First-principles data

We ran LDA on the (101̄1) surface of rhombohedral Ni₃Sn₂ [No. 166] (t_film = 4.4 Å) and found that its density of states within about 0.2 eV of the Fermi level is 1.092 states/eV per atom.
We ran GGA-PBEsol on the (110) surface of tetragonal Ta₃W₅ [No. 123] (t_film = 11.3 Å) and found that its density of states within about 0.2 eV of the Fermi level is 0.681 states/eV per atom.
We ran BLYP on the (110) surface of Y2PdGe [P21/m] (10.0 Å film) and found that its density of states within about 0.2 eV of the Fermi level is 0.868 states/eV per atom.
When the (101̄0) surface of hexagonal Zr₃PdAu₂Zn₃ [No. 189] (t_film = 19.3 Å) is calculated with HISS, the density of states within about 0.2 eV of the Fermi level is 0.562 states/eV per atom.
We ran LDA on the (100) surface of URu2Si2 [I4/mmm] (8.2 Å film) (remark: not the ground state) and found that its density of states within about 0.2 eV of the Fermi level is 1.856 states/eV per atom, its spin polarisation near the Fermi level is 58.93 % and its largest spin moment on one atom is 1.660 μB.
We ran MVS on the (100) surface of tetragonal LaCu₂P₂ [No. 139] (t_film = 3.9 Å) and found that its density of states within about 0.2 eV of the Fermi level is 0.380 states/eV per atom.
When the (101̄0) surface of trigonal TiNi₂Si₆ [No. 164] (t_film = 12.8 Å) is calculated with HSE06, the density of states within about 0.2 eV of the Fermi level is 0.237 states/eV per atom.
We ran HISS on a (11-20) film of AgCu2 (about 8 Å thick ({211} on the underlying cubic axes), with Pt for the outermost Ag) and found that its density of states within about 0.2 eV of the Fermi level is 0.195 states/eV per atom.
We ran HSE06 on monoclinic CsAgBiCl₆ [No. 5] (remark: doubtful: the average over energy may be far from the value at the Fermi level itself, and can even change the other way) and found that its density of states within about 0.2 eV of the Fermi level is 0.590 states/eV per atom.
We ran HSE06 on the (001) surface of tetragonal YNi₄As₂ [No. 136] (t_film = 3.7 Å) and found that its density of states within about 0.2 eV of the Fermi level is 0.439 states/eV per atom.
We ran HSE06 on the (100) surface of tetragonal CaMgZn₂Al [No. 119] (t_film = 6.3 Å) and found that its density of states within about 0.2 eV of the Fermi level is 0.453 states/eV per atom.
When the (0001) surface of rhombohedral PtPd₃Bi₈ [No. 148] (t_film = 7.8 Å) is calculated with optB88-vdW (remark: doubtful), the density of states within about 0.2 eV of the Fermi level is 0.430 states/eV per atom.
When the (101̄0) surface of hexagonal LaAg₂Sn [No. 194] (t_film = 12.4 Å) is calculated with SOGGA, the density of states within about 0.2 eV of the Fermi level is 0.614 states/eV per atom.
We ran r2SCAN+SOC on the (110) surface of cubic HfAuCuIn [No. 216] (t_film = 9.2 Å) and found that its density of states within about 0.2 eV of the Fermi level is 0.439 states/eV per atom.
We ran r²SCAN on a 2D form of monoclinic Sb₂CrS₆ [No. 12] (2-layer-thick film) and found that its density of states within about 0.2 eV of the Fermi level is 0.340 states/eV per atom, its spin polarisation near the Fermi level is -26.36 % and its largest spin moment on one atom is 2.751 μB.
When a thin (100)-oriented layer of Ca₃Mg₂Zn₂ (thickness ≈ 11 Å, indices referred to the ordered cell) is calculated with HSE06, the density of states within about 0.2 eV of the Fermi level is 0.648 states/eV per atom.